Computed values

DD-r2SCAN run on zinc-blende InP (space group F-43m), Sb on In's site, net spin 0 μB at charge +2 and 1 μB at charge +1 (remark: such values missed their lab check) finished: vertical emission energy if radiative (electron capture at charge +2) = 0.37 eV, vertical photoionization energy (electron release from charge +1) = 0.93 eV, vertical emission energy if radiative (hole capture at charge +1) = 0.55 eV, vertical photoionization energy (hole release from charge +2) = 1.11 eV
HSE06 run on monoclinic zirconium(IV) oxide (space group No. 14), C-on-O substitution, O site with Zr coordination number 4 and average bond distance 2.21 Å, supercell moment 1 μB for charge -1, 0 μB for charge -2 (remark: one charge is never the lowest (negative U); such energies were too low in their lab check) finished: vertical emission energy if radiative (electron capture at charge -1) = 1.56 eV, vertical photoionization energy (electron release from charge -2) = 3.43 eV
r2SCAN run on zinc-blende carborundum, Ag-on-Si substitution, spin-polarized, total moment 2 μB at charge state +1 and 3 μB at charge state 0 (remark: such energies were too low in their lab check) finished: vertical emission energy if radiative (electron capture at charge +1) = 1.36 eV, vertical photoionization energy (electron release from charge 0) = 1.67 eV, vertical photoionization energy (hole release from charge +1) = 0.37 eV
HSE06 run on wurtzite aluminium nitride (space group No. 186), Fe-on-Al substitution, spin-polarized, total moment 5 μB at charge state 0 and 4 μB at charge state -1 (remark: such energies were too low in their lab check) finished: vertical emission energy if radiative (electron capture at charge 0) = 1.56 eV, vertical photoionization energy (electron release from charge -1) = 2.94 eV, vertical emission energy if radiative (hole capture at charge -1) = 2.66 eV, vertical photoionization energy (hole release from charge 0) = 4.03 eV
HISS run on cubic boron monoarsenide, As-on-B antisite defect, spin-polarized, total moment 1 μB at charge state +1 and 0 μB at charge state 0 (remark: such values missed their lab check) finished: vertical emission energy if radiative (electron capture at charge +1) = 0.48 eV, vertical photoionization energy (electron release from charge 0) = 0.60 eV, vertical emission energy if radiative (hole capture at charge 0) = 1.55 eV, vertical photoionization energy (hole release from charge +1) = 1.67 eV
HSE06 run on monoclinic indium gallium zinc oxide (space group No. 10), Zn-on-Ga antisite defect next to a Ga vacancy defect, cation-ordered structure, total magnetic moment 4 μB for q = +2 and 3 μB for q = +1 (remark: the same atoms are lower as another defect; such energies were too low in their lab check) finished: vertical emission energy if radiative (electron capture at charge +2) = 2.00 eV, vertical photoionization energy (hole release from charge +2) = 1.02 eV
HISS run on alpha-aluminum(III) oxide, Tc-on-Al substitution, spin-polarized, total moment 1 μB at charge state +3 and 2 μB at charge state +2 (remark: such values missed their lab check) finished: vertical emission energy if radiative (electron capture at charge +3) = 7.75 eV, vertical photoionization energy (hole release from charge +3) = 1.70 eV
HISS run on α-beryllium monoxide, interstitial H atom, spin-polarized, total moment 1 μB at charge state 0 and 0 μB at charge state -1 (remark: one charge is never the lowest (negative U); such values missed their lab check) finished: vertical emission energy if radiative (electron capture at charge 0) = 2.72 eV, vertical photoionization energy (electron release from charge -1) = 8.10 eV, vertical emission energy if radiative (hole capture at charge -1) = 2.74 eV, vertical photoionization energy (hole release from charge 0) = 8.13 eV
HISS run on zinc-blende GaAs (space group F-43m), interstitial Ru, net spin 0 μB at charge +2 and 1 μB at charge +1 (remark: such values missed their lab check) finished: vertical emission energy if radiative (electron capture at charge +2) = 1.28 eV, vertical photoionization energy (electron release from charge +1) = 1.70 eV, vertical photoionization energy (hole release from charge +2) = 0.44 eV
HISS run on zinc-blende CdTe (space group F-43m), Ge on Cd's site, net spin 0 μB at charge +2 and 1 μB at charge +1 (remark: such values missed their lab check) finished: vertical emission energy if radiative (electron capture at charge +2) = 0.71 eV, vertical photoionization energy (electron release from charge +1) = 1.57 eV, vertical emission energy if radiative (hole capture at charge +1) = 0.28 eV, vertical photoionization energy (hole release from charge +2) = 1.14 eV
DD-r2SCAN run on rutile tin(IV) oxide (space group No. 136), Fe-on-Sn substitution, spin-polarized, total moment 3 μB at charge state +1 and 4 μB at charge state 0 (remark: such values missed their lab check) finished: vertical emission energy if radiative (electron capture at charge +1) = 2.26 eV, vertical photoionization energy (electron release from charge 0) = 3.89 eV, vertical emission energy if radiative (hole capture at charge 0) = 0.10 eV, vertical photoionization energy (hole release from charge +1) = 1.73 eV
DD-r2SCAN run on antiferrodistortive strontium titanium trioxide, Re-on-Ti substitution, spin-polarized, total moment 1 μB at charge state +2 and 2 μB at charge state +1 (remark: depends on the cell's size; may include a distortion of the host itself; such values missed their lab check) finished: vertical emission energy if radiative (electron capture at charge +2) = 0.37 eV, vertical photoionization energy (electron release from charge +1) = 2.24 eV, vertical emission energy if radiative (hole capture at charge +1) = 1.51 eV, vertical photoionization energy (hole release from charge +2) = 3.38 eV